First-principles data

| Crystal | Symmetry | System | Method | Remark | A_iso(¹⁷⁷Hf) [MHz] | ¹⁷⁷Hf anisotropic hyperfine parameter b (A∥ = a + 2b) [MHz] |
|---|---|---|---|---|---|---|
| monoclinic hafnium oxide | P2₁/c, monoclinic | aluminum dopant on a hafnium site adjacent to a copper interstitial, charge +1, spin 1/2, about C1 symmetry, nucleus: Hf with 7 O at 2.04 to 2.22 Å, 3.88 Å from the atom with the most spin | PBEsol on HSE06 geometries | hardly checked against measurements for such a metal; the isotropic part lacks core polarization | 2.82 | 0.95 |
| HZO | Pc, monoclinic | lanthanum dopant on a zirconium site adjacent to a silicon dopant on a hafnium site, polar orthorhombic phase, Hf and Zr in alternate (001) planes, charge 0, spin 1/2, about C1 symmetry, nucleus: Hf with 7 O at 2.09 to 2.32 Å, 3.44 Å from the atom with the most spin | DFT-HSE06 | a lower, rearranged state exists; the isotropic part lacks core polarization | -11.3 | 0.37 |